Calculations on BaBiAsO6 (space group P312) with DFT-PBEsol yield a Hill shear modulus of 38.20 GPa, a Young's modulus (Voigt–Reuss–Hill average) of 100.6 GPa, an elastic stiffness c11 of 189.0 GPa, an elastic stiffness c12 of 97.36 GPa and an elastic stiffness c13 of 49.78 GPa.

Calculations on Cu₃HfZr₂ (space group P4/mmm) with PET-OMat-S (machine-learned potential) yield a Hill shear modulus of 25.03 GPa, a Young's modulus (Voigt–Reuss–Hill average) of 70.04 GPa, an elastic stiffness c11 of 130.3 GPa, an elastic stiffness c12 of 109.1 GPa, an elastic stiffness c13 of 109.4 GPa and an elastic stiffness c33 of 128.5 GPa.

With SevenNet-l3i5 (machine-learned potential), we obtain for Al₄SnCo₇ (space group P3̄m1) a Hill shear modulus of 38.76 GPa, a Young's modulus (Voigt–Reuss–Hill average) of 107.8 GPa, an elastic stiffness c11 of 277.6 GPa, an elastic stiffness c12 of 133.9 GPa, an elastic stiffness c13 of 113.7 GPa and an elastic stiffness c33 of 216.3 GPa.

Calculations on SrCu6As2 (space group P4/mmm) with PET-OMAD-S (machine-learned potential) yield a Hill shear modulus of 29.21 GPa, a Young's modulus (Voigt–Reuss–Hill average) of 77.47 GPa, an elastic stiffness c11 of 151.9 GPa, an elastic stiffness c12 of 6.79 GPa, an elastic stiffness c13 of 62.82 GPa and an elastic stiffness c33 of 98.75 GPa.

Calculations on AgCu2 (space group Cmcm) with EAM (force field) yield a Hill shear modulus of 27.96 GPa, a Young's modulus (Voigt–Reuss–Hill average) of 78.03 GPa, a Poisson's ratio from the Hill-averaged bulk and shear moduli of 0.396, a polycrystalline longitudinal sound velocity of 4.177 km/s, an isotropic aggregate VS of 1.736 km/s and a θD from the mean sound velocity of 242.5 K.

Calculations on SnCuRuSc (space group F4̄3m) with PET-OMat-S (machine-learned potential) yield a Hill shear modulus of 27.09 GPa, a Young's modulus (Voigt–Reuss–Hill average) of 76.00 GPa, an elastic stiffness c11 of 139.0 GPa, an elastic stiffness c12 of 126.0 GPa, an elastic stiffness c44 of 62.44 GPa and a Poisson's ratio from the Hill-averaged bulk and shear moduli of 0.403.

Calculations on Al₂InSb₃ (space group Imm2) with SevenNet-0+D3(BJ) (machine-learned potential) yield a Hill shear modulus of 14.47 GPa, a Young's modulus (Voigt–Reuss–Hill average) of 39.61 GPa, a Poisson's ratio from the Hill-averaged bulk and shear moduli of 0.368, a HV (empirical estimate) of 2.186 GPa, a polycrystalline longitudinal sound velocity of 3.819 km/s and an isotropic aggregate VS of 1.743 km/s.

Calculations on MnEr₂BaO₅ (space group Immm) with rigid-ion Morse (force field) yield a Hill shear modulus of 63.06 GPa, a Young's modulus (Voigt–Reuss–Hill average) of 161.1 GPa, a Poisson's ratio from the Hill-averaged bulk and shear moduli of 0.278, a polycrystalline longitudinal sound velocity of 5.106 km/s, an isotropic aggregate VS of 2.833 km/s and a θD from the mean sound velocity of 387.5 K.

With DFT-PBEsol, we obtain for PdSiS (space group Pca2₁) a Hill shear modulus of 67.91 GPa, a Young's modulus (Voigt–Reuss–Hill average) of 175.0 GPa, a Poisson's ratio from the Hill-averaged bulk and shear moduli of 0.288, a polycrystalline longitudinal sound velocity of 6.290 km/s and an isotropic aggregate VS of 3.430 km/s.

With SevenNet-l3i5 (machine-learned potential), we obtain for BiCdBaH (space group P4/nmm) a Hill shear modulus of 6.44 GPa, a Young's modulus (Voigt–Reuss–Hill average) of 18.13 GPa, an elastic stiffness c11 of 57.73 GPa, an elastic stiffness c12 of 31.24 GPa, an elastic stiffness c13 of 26.35 GPa and an elastic stiffness c33 of 31.46 GPa.

With PET-OMat-S (machine-learned potential), we obtain for VCo₂Si₂ (space group I4/mmm) a Hill shear modulus of 61.17 GPa, a Young's modulus (Voigt–Reuss–Hill average) of 165.5 GPa, an elastic stiffness c11 of 254.9 GPa, an elastic stiffness c12 of 167.7 GPa, an elastic stiffness c13 of 132.2 GPa and an elastic stiffness c33 of 315.9 GPa.

Calculations on CoFeB₂ (space group Amm2) with SevenNet-0 (machine-learned potential) yield a Hill shear modulus of 92.91 GPa, a Young's modulus (Voigt–Reuss–Hill average) of 250.6 GPa, a Poisson's ratio from the Hill-averaged bulk and shear moduli of 0.348, a polycrystalline longitudinal sound velocity of 7.444 km/s, an isotropic aggregate VS of 3.591 km/s and a θD from the mean sound velocity of 604.4 K.